Calculated properties

compound & space group & case & observed & functional & formation energy per atom [eV/atom] \\
\hline
Sr3LaWN5 & P2/c & - & - & r2SCAN & -1.2 \\
Cs3Al3Si20 & Pm-3n & without spin polarization & - & LAK & 0.0 \\
WGa9 & C2/m & - & - & r2SCAN & 0.0 \\
Nd2EuVSe6 & P21212 & - & - & r2SCAN & -1.8 \\
Sb4As2Te3 & P3m1 & - & - & r²SCAN+rVV10 & 0.0 \\
V2P & Amm2 & - & - & r2SCAN & -0.9 \\
TiMoF8 & P-3 & - & - & r²SCAN+U+rVV10 & -3.1 \\
Au2GeMoO6 & C2221 & - & - & r²SCAN+rVV10 & -1.3 \\
Fe3VO7 & R3m & - & - & r²SCAN+U & -1.9 \\
Li3ScP2 & P-3m1 & - & - & r2SCAN & -1.1 \\
alpha-Mn2SiO4 & - & - & formation enthalpy = -413.5 kcal/mol (tephroite, 298 K) & r2SCAN & -2.4 \\
HfZr2C & Cm & - & - & r2SCAN & -0.6 \\
PdIn2GeTe5 & P21 & - & - & r²SCAN+rVV10 & -0.3 \\
NiIn4C2 & P-3 & - & - & r2SCAN & 0.0 \\
NbPt3 & I4/mmm & - & - & r2SCAN & -0.7 \\
FeO(OH)·H2O & P1 & - & Fe(OH)3 (phase not stated): formation enthalpy = -823 kJ/mol (298.15 K) & r²SCAN+U+rVV10 & -1.2 \\
Ni2In2O5 & P-1 & - & - & r²SCAN+U & -1.5 \\
BaAg3P & Cmcm & without spin polarization & - & r2SCAN & -0.5 \\
NiAl2O5 & C2/m & - & - & r²SCAN+U & -2.3 \\
BaTi2PdAs4 & Cmcm & - & - & r2SCAN & -0.8 \\
Li3Te2 & C2 & - & - & r2SCAN & -1.0 \\
Co3Ni & Fm-3m & - & - & r2SCAN & 0.0 \\
TiMn7Ni8Sb8 & F-43m & - & - & r2SCAN & -0.4 \\
Y2ZrGeSe6 & C2/m & - & - & r²SCAN+rVV10 & -1.5 \\
ScIrZnGa & F-43m & - & - & r2SCAN & -0.7 \\
La5Al5ThZr4O25 & P-1 & without spin polarization & - & r2SCAN & -3.6 \\
GaNbTe3 & C2/m & - & - & r²SCAN+rVV10 & -0.4 \\
Be2O(CN2) & P-4m2 & - & - & r2SCAN & -1.3 \\
K2Ba2GaGe2 & C2/m & - & - & r2SCAN & -0.4 \\
Ba2SmMgN3 & C2/m & - & - & r2SCAN & -0.9 \\
NaAg5In2Ge2O10 & C2/m & - & - & r2SCAN & -1.2 \\
BaAuInO4 & C2/c & - & - & r2SCAN & -1.6 \\